Computed values

ScMo(BO3)2 in R-3 was studied in HSE06, where its theoretical E_gap equals 3.6 eV.

tetragonal rutile SnO2 was studied in G0W0 with spin-orbit coupling, where its theoretical E_gap equals 3.3 eV. In experiments on it, the band gap is 3.5 eV (rutile).

Within HSE06, Ga2Rh4O9 in P-3c1 is found to have a theoretical E_gap of 2.9 eV.

cubic antiperovskite Ca3BiN was studied in HSE06, where its theoretical E_gap equals 1.1 eV.

Within DD-RSH-CAM, K6MgCl8 in Cmce is found to have a theoretical E_gap of 8.6 eV.

Within HSE06, Zn3SeS2 in Cmc21 is found to have a theoretical E_gap of 3.1 eV.

Ga4Sn in R-3m was studied in r²SCAN+rVV10, where its theoretical E_gap equals 0.0 eV.

CuPdO2 in P42/mmc was studied in r²SCAN+U, where its theoretical E_gap equals 1.2 eV.

Within r²SCAN+rVV10, ScZr2N3 in P63/mmc is found to have a theoretical E_gap of 0.0 eV.

Within r²SCANh, LiNbWO6 in R3 is found to have a theoretical E_gap of 5.0 eV.

zinc-blende ScP was studied in r²SCANh, where its theoretical E_gap equals 2.5 eV. In the lab, ScP (Fm-3m) shows a band gap of 1.1 eV (p to d gap).

Within r²SCAN, Cs3KHf2O6 in Ama2 is found to have a theoretical E_gap of 4.5 eV.